Compound, Space group, System, Method, Remark, Result
C1 Hf1, #225, point defect Os_C, optB86b-vdW on r2SCAN geometries, not checked against measurements, "heat of solution of osmium (references: bulk Os, diamond-phase carbon) 7.80 eV"
single interstitial Ga atom in a-TiB₂, -, "relaxed from the largest voids, mean over sites", RPBE on r2SCAN geometries, "not checked against measurements; a learned potential made the glass; the glass settled further at some sites; an estimate, as the glass settled further at some sites", incorporation energy with respect to bulk Ga 0.72 eV
Ir1 O2, #136, "point defect Heᵢ, most stable site, He next to 6 O and 2 Ir, He taken from He gas", RPBE on rescaled r2SCAN geometries, not checked against measurements, E_sol (no ZPE) 2.25 eV; E_sol incl. r2SCAN ZPE 2.36 eV
TaB2, P6/mmm, interstitial Ru, RPBE on r2SCAN geometries, not checked against measurements; it pushes an atom of B off its site, E_sol(Ru) vs. bulk Ru 5.91 eV
Al3 Ti1, #139, "point defect Sᵢ, most stable site, S next to 2 Ti and 4 Al, S taken from H2S with release of H2", r2SCAN+rVV10 on rescaled r2SCAN geometries, not checked against measurements, E_sol (no ZPE) 2.07 eV; E_sol incl. r2SCAN ZPE 2.00 eV
NbC, Fm-3m, interstitial Mg, r2SCAN, not checked against measurements, E_sol(Mg) vs. bulk Mg 8.39 eV
Si2 W1, #139, "point defect Be_Si, rich limits set by the pure elements or spontaneous vacancies, ignoring other compounds", PBEsol on r2SCAN geometries, not checked against measurements; may not be converged with the cell's size, "solution energy of Be under W-rich conditions, relative to bulk Be -0.26 eV; solution energy of Be under Si-rich conditions, relative to bulk Be 0.41 eV"
Hf, #194, point defect Mn_Hf, r2SCAN, not checked against measurements, E_sol(Mn) vs. bulk Mn 0.24 eV
N1 Ta1, #189, point defect Alᵢ, optB86b-vdW on r2SCAN geometries, not checked against measurements; may not be converged with the cell's size, E_sol(Al) vs. bulk Al 7.80 eV
interstitial Ta solute atom in organically modified silicate glass (SiCOH) with two methyl groups to every three Si, -, "charge 0, mean over cells' lowest sites", r2SCAN+rVV10 on r2SCAN geometries, not checked against measurements; the glass is a bond-switching model, incorporation energy with respect to bulk Ta 3.99 eV; solution energy relative to an isolated Ta atom -4.32 eV
PtAl2, Fm-3m, Nb on Al's site, PBEsol on r2SCAN geometries, not checked against measurements, solution energy of Nb relative to bulk Nb and bulk Al 1.51 eV
N1 Nb1, #187, point defect Sbᵢ, PBEsol on r2SCAN geometries, not checked against measurements; it pushes an atom of N off its site, E_sol(Sb) vs. bulk Sb 13.21 eV
Ni1 Si2, #225, "point defect Ti_Ni, rich limits set by the pure elements or spontaneous vacancies, ignoring other compounds", RPBE on r2SCAN geometries, not checked against measurements, "solution energy of Ti under Ni-rich conditions, relative to bulk Ti 1.78 eV; solution energy of Ti under Si-rich conditions, relative to bulk Ti 0.84 eV"
RhSi, Pnma, Ta on Si's site, PBEsol on r2SCAN geometries, not checked against measurements, solution energy of Ta relative to bulk Ta and bulk Si 2.45 eV
Ru1 Si1, #221, point defect Mn_Ru, PBEsol on r2SCAN geometries, not checked against measurements, solution energy of Mn relative to bulk Mn and bulk Ru 0.33 eV
single interstitial Ca atom in a-Al₃O₃N, -, "charge +2, Fermi level at mid-gap, mean over cells' lowest sites", PBEsol on r2SCAN geometries, not checked against measurements; a learned potential made the glass; the glass settled further in some cells, incorporation energy with respect to bulk Ca -2.04 eV; solution energy relative to an isolated Ca atom -4.14 eV
Al3 Ru2, #139, "point defect Bi_Ru, rich limits set by the pure elements or spontaneous vacancies, ignoring other compounds", r2SCAN, not checked against measurements, "solution energy of Bi under Ru-rich conditions, relative to bulk Bi 4.53 eV; solution energy of Bi under Al-rich conditions, relative to bulk Bi 2.61 eV"
B2 Zr1, #191, point defect Fe_Zr, PBEsol on r2SCAN geometries, not checked against measurements; may not be converged with the cell's size, solution energy of Fe relative to bulk Fe and bulk Zr 4.22 eV
Mo3 Si1, #223, "point defect In_Si, rich limits set by the pure elements or spontaneous vacancies, ignoring other compounds", RPBE on r2SCAN geometries, not checked against measurements, "solution energy of In under Mo-rich conditions, relative to bulk In 1.03 eV; solution energy of In under Si-rich conditions, relative to bulk In 2.26 eV"
single interstitial Rh atom in a-Al₃O₃N, -, "charge 0, mean over cells' lowest sites", DD-PBE0 on r2SCAN geometries, not checked against measurements; a learned potential made the glass, solution energy relative to an isolated Rh atom -1.71 eV
Al2 Au1, #225, "point defect Zr_Al, rich limits set by the pure elements or spontaneous vacancies, ignoring other compounds", PBEsol on r2SCAN geometries, not checked against measurements, "solution energy of Zr under Au-rich conditions, relative to bulk Zr 0.00 eV; solution energy of Zr under Al-rich conditions, relative to bulk Zr 0.68 eV"
an extra W atom in amorphous Si2N2O, -, "charge +2, Fermi level at mid-gap, mean over cells' lowest sites", DD-PBE0 on r2SCAN geometries, not checked against measurements; a learned potential made the glass; the guest binds to a flaw of the glass in some cells, solution energy relative to an isolated W atom -2.77 eV
Mo3Al, Pm-3n, Cu on Mo's site, optB86b-vdW on r2SCAN geometries, not checked against measurements, solution energy of Cu relative to bulk Cu and bulk Mo 1.73 eV
Al1 C1 V2, #194, point defect Bi_V, PBEsol on r2SCAN geometries, not checked against measurements, solution energy of Bi relative to bulk Bi and bulk V 6.32 eV
Si1 Ti1, #62, point defect Fe_Si, optB86b-vdW on r2SCAN geometries, not checked against measurements, solution energy of Fe relative to bulk Fe and bulk Si 1.50 eV
single interstitial Mo atom in a-Y₂Si₂O₇, -, "charge +4, Fermi level at mid-gap, mean over cells' lowest sites", PBEsol on r2SCAN geometries, not checked against measurements; a learned potential made the glass, incorporation energy with respect to bulk Mo 3.58 eV; solution energy relative to an isolated Mo atom -3.54 eV
Al3 Nb1, #139, point defect Be_Nb, optB86b-vdW on r2SCAN geometries, not checked against measurements, solution energy of Be relative to bulk Be and bulk Nb 3.55 eV
amorphous GeSe2, -, "one Kr atom, at one cell's lowest site, centred 1.89 Å from the nearest atom of the undisturbed glass, closest contact Kr to Se 3.53 Å", rev-vdW-DF2 on r2SCAN+rVV10 geometries, not checked against measurements; a learned potential made the glass; counted from a lower form of the glass, "solution energy (relative to the free gas, negative if bound) -0.18 eV"
MoN, Pnma, interstitial Nb, r2SCAN, "not checked against measurements; the perfect host can distort, which makes this less sure; it pushes an atom of Mo off its site", E_sol(Nb) vs. bulk Nb 6.92 eV
amorphous GeO2, -, "one He atom, at one cell's lowest site, centred 2.9 Å from the nearest atom of the undisturbed glass, closest contact He to O 2.93 Å", PBE0-D3(BJ) on r2SCAN+rVV10 geometries, not checked against measurements; a learned potential made the glass, "solution energy (relative to the free gas, negative if bound) -0.02 eV"
B2 Hf1, #191, point defect Co_B, PBEsol on r2SCAN geometries, not checked against measurements; may not be converged with the cell's size, solution energy of Co relative to bulk Co and bulk B 2.74 eV
Ni2Si, Pnma, "Re on Ni's site, the lowest of the inequivalent sites", RPBE on r2SCAN geometries, not checked against measurements, solution energy of Re relative to bulk Re and bulk Ni 0.95 eV